With r2SCAN meta-GGA, we obtain for Ti5Mo3C2N2 (space group C2, monoclinic) a shortest N nearest-neighbour distance of 2.030 angstrom and a longest N–neighbour distance in the first coordination sphere of 2.160 angstrom. With mBEEF, we obtain for Mn2CoPt2Ni3 (space group Amm2) a net magnetic moment μ of 1.6 Bohr magnetons per atom. With HISS, we obtain for ScRhSnAl4 (space group P4/mmm) (-1% biaxial strain in the (100) plane) a near-Fermi-level density of states (DOS, window half-width ≈ 0.2 eV) of 0.233 states/eV per atom, a strain energy per atom of 2.643 meV/atom and an average in-plane stress (tensile positive) of -2.482 GPa. Calculations on ordered ScAgTe1.75Se0.25 (space group R3m, rhombohedral) with PET-OMAD-S (machine-learned potential) yield a lowest optical phonon frequency at Γ (imaginary shown as negative) of 27.44 cm^-1. With HSE06 hybrid DFT, we obtain for ordered Cs0.5Rb0.25K0.25CdP (space group C2/m, monoclinic) (+2% biaxial strain in the (010) plane, other dimensions held) a computed electronic band gap of 0.8 eV. Calculations on Hf3S2Te4 (space group P3m1, trigonal) with HSE06 hybrid DFT yield a near-Fermi-level density of states (DOS, window half-width ≈ 0.2 eV) of 0.090 states/eV per atom. Calculations on WIrO4 (space group Cmmm, orthorhombic) with LAK yield a computed electronic band gap of 0.0 eV. With r2SCAN+D4, we obtain for HgCl2 (space group P-3m1, trigonal) (remark: doubtful: it includes the strain energy of another functional's geometry) a formation energy of -0.8 eV per atom. Experiment gives HgCl2 (Pnma) a formation enthalpy of -0.7956 eV/atom (298 K).